formula & space group & case & theory & longitudinal speed of sound in a polycrystal [km/s] & transverse speed of sound in a polycrystal [km/s] & elastic Debye temperature [K] & experiment \\
\hline
Cu3IrIn8 & Pm-3m & - & PET-OMat-S (machine-learned potential) & 3.300 & 1.658 & 198.3 & - \\
L21 TiCo2Ga & - & - & PET-OMat-S (machine-learned potential) & 5.972 & 3.178 & 457.4 & - \\
TaGe2 & I4/mmm, No. 139 & - & HISS & 5.763 & 3.652 & 476.7 & - \\
MnGa2SbO8 & Cmmm & - & PBEsol & 7.397 & 3.965 & 608.0 & - \\
NbAg7 & Fm-3m, No. 225 & - & PET-OMat-S (machine-learned potential) & 3.614 & 1.577 & 201.8 & - \\
BaLuTe2H & P4/mmm, No. 123 & - & HSE06 & 3.584 & 2.056 & 218.7 & - \\
BaSrAgBi & F-43m, No. 216 & - & LDA & 3.021 & 1.685 & 176.0 & - \\
Sr4Ga6O12S & I-43m, No. 217 & - & SevenNet-l3i5 (machine-learned potential) & 5.338 & 2.435 & 306.0 & - \\
cubic Mg2Sn & - & - & PET-OMat-S (machine-learned potential) & 4.203 & 2.289 & 255.8 & Debye temperature = 240 K \\
Cd3PbTe4 & Pm-3m, No. 221 & - & PET-MAD-S 1.6 (machine-learned potential) & 3.274 & 1.824 & 194.7 & - \\
PuAs & Fm-3m & - & MACE-MPA-0 (machine-learned potential) & 3.561 & 2.094 & 235.8 & - \\
MnCoSi & I4mm, No. 107 & - & PBEsol & 7.095 & 3.756 & 568.2 & - \\
CsNa2Bi & Fm-3m, No. 225 & - & MACE-MPA-0 (machine-learned potential) & 2.740 & 1.494 & 151.0 & - \\
CsAsCl6 & F-43m, No. 216 & on the lattice of CsVCl6 & PET-OMat-S (machine-learned potential) & 1.783 & 0.818 & 83.27 & - \\
HfZrAg & I4mm, No. 107 & - & N12 & 4.153 & 2.162 & 263.2 & - \\
RbVS2 & R-3m & - & PBEsol & 4.630 & 2.197 & 267.2 & - \\